near-interface oxygen vacancy in a-Al₂O₃/a-InGaZn₄O₇, 0.2 Å into the a-InGaZn₄O₇ from interface 2 / hybrid DFT (HSE06) (remark: one site in one model; the glass itself may hold the carrier; a lower structure may be missing; this method missed its lab check) / defect level (+2/0) above EV of a-InGaZn₄O₇: 2.40 eV
an O vacancy with added 2 H near the interface of amorphous HfO2 on amorphous InGaZn4O7, 1.8 Å into the amorphous HfO2 from interface 1 / HISS (remark: one site in one model; one charge is only metastable; the same calculation in HSE06 missed its lab check) / defect level (+2/0) above EV of a-InGaZn₄O₇: 3.98 eV